When WMo (010) (#65) (4.4 Å thick film) is calculated with DFT-PBEsol, the surface formation energy is 3.20 J m-2. When PdRu$_{3}$ (111) (#221) (8.7 Å thick film) is calculated with DFT-PBE (remark: doubtful: it includes the strain energy of another functional's geometry), the surface formation energy is 2.06 J m-2.